Computed values

| compound | space group | functional | calculated band-gap energy [eV] | lab value |
|---|---|---|---|---|
| InGa2AlO6 | P2_1/m | r2SCAN meta-GGA | 3.01 | - |
| Ni4Pt5 | C2/m | r2SCAN meta-GGA | 0.00 | - |
| La3Al2B3O12 | Ia-3d | HSE06 hybrid DFT | 3.63 | - |
| Pb16HgZr15O48 | R3 | HSE06 hybrid DFT | 3.09 | - |
| Li4CaO3 | R-3m | DD-r²SCANH | 8.25 | - |
| AsP3 | Pm | HSE06 hybrid DFT | 0.16 | - |
| CaPbS2 | I41/amd | DD-r²SCANH with spin-orbit coupling | 1.58 | - |
| AgInTeS | I212121 | HSEsol | 1.08 | - |
| CaY2HfSe6 | C2/m | r²SCANh | 2.20 | - |
| UHf3C4 | I-43m | r2SCAN meta-GGA | 0.00 | - |
| Ga3Mo2S7 | P-6 | vdW-DF3-opt2 | 1.35 | - |
| Ca5Te4S | R-3m | HSE06 hybrid DFT | 2.20 | - |
| alpha-Bi2O3 | - | HSE06 hybrid DFT | 3.37 | band gap = 2.85 eV (α, monoclinic) |
| NiAuSn2 | P-3m1 | r2SCAN meta-GGA | 0.00 | - |
| Cs3NaW2S8 | P-3m1 | HSE06+D3 | 2.90 | - |
| Bi2SbSe3 | P-3m1 | HSE06 with spin-orbit coupling | 0.00 | - |